Calculated properties

When vacant O site in amorphous InGaZnO4 (270 K/ps quench) (168-atom sample no. 6) is calculated with HSE06 (relaxed in HSE06) + transition-state theory with r2SCAN prefactors (remark: a learned potential made the glass; not checked against measurements), the log10 of the defect's diffusivity in cm²/s (at 100 °C, Fermi level at the conduction band minimum, with trapping at charge 0) is -17.9, the log10 of the defect's diffusivity in cm²/s (at 200 °C, Fermi level at the conduction band minimum, with trapping at charge 0) is -14.3, the log10 of the defect's diffusivity in cm²/s (at 300 °C, Fermi level at the conduction band minimum, with trapping at charge 0) is -12.1 and the log10 of the defect's diffusivity in cm²/s (at 400 °C, Fermi level at the conduction band minimum, with trapping at charge 0) is -10.5.